DFT results

According to ωB97X-D3(BJ), gaseous GeEt3⁺ (singlet, cation of: triethylgermanium) has a center–ligand internuclear distance R(Ge–C) of 1.918 Å and a θ(C–Ge–C) of 120 degrees.

According to PBE0-D3(BJ), gaseous GeEt3 has a d_Ge-C (central atom-ligand bond) of 1.975 Å, an intrinsic atomic orbital (IAO) charge of the central Ge atom of 0.65 e and a net atomic charge of the central germanium atom by Bader partitioning of 1.08 e.

According to ωB97X-D3(BJ), gaseous GeMeI3⁻ (doublet, anion of: triiodo(methyl)germane) has a Ge–C interatomic distance of 1.972 Å, a minimum Ge–I distance between central atom and ligand of 2.668 Å, a longest centre–ligand distance r_max(Ge–I) of 2.685 Å, a C–Ge–I angle of 98 degrees, an I-Ge-I bond angle (min.) of 117 degrees and a max. bond angle I-Ge-I of 120 degrees.

According to ωB97X-D3(BJ), gaseous GeMe2(NH2) (name: amidodimethylgermanium) has a center–ligand internuclear distance R(Ge–C) of 1.966 Å, a Ge–N interatomic distance of 1.852 Å, a θ(C–Ge–C) of 111 degrees and a C–Ge–N angle of 105 degrees.